Calculated properties

At the LAK on r²SCAN geometries level, an H on metal at interstitial H (charge -1) in a-InGaZnO4 obtained at a quenching rate of 270 K ps⁻¹ (remark: such values missed their lab check, which had only other elements; a learned potential made the glass; some sites aren't minima in HSE06; some sites include a lasting rearrangement of the glass; most sites probably have a lower form) shows an avg. absolute ²H QCC (C_Q, 32 sites) of 0.068 MHz, a minimum magnitude of the ²H quadrupolar coupling constant C_Q over 32 sites of 0.035 MHz, a ²H nuclear quadrupole coupling constant C_Q (absolute value, maximum over 32 sites) of 0.096 MHz, a standard deviation (1σ) of the magnitude of the ²H quadrupolar coupling constant C_Q over 32 sites of 0.015 MHz, a size of the quadrupole coupling C_Q of ²H (mean over the 5 sites where it's bonded to 1 Ga) of 0.079 MHz and a size of the quadrupole coupling C_Q of ²H (mean over the 11 sites where it's bonded to 1 In and 1 Zn) of 0.076 MHz.